At the r2SCAN + SOC level, ordered In$_{1.5}$Ga$_{0.5}$O$_3$ (space group Ia$\bar{3}$) shows a r2SCAN band gap with spin-orbit coupling of 1.78 eV. At the DFT (r2SCAN) level, ordered Zr$_{0.5}$Ti$_{0.5}$Ag$_2$ (space group P4/mmm) shows a nearest-neighbour Ag–Ag distance of 2.84 Å, a first-neighbor distance r(Ti–Ag) of 2.85 Å and a first-neighbor distance r(Zr–Ag) of 2.94 Å.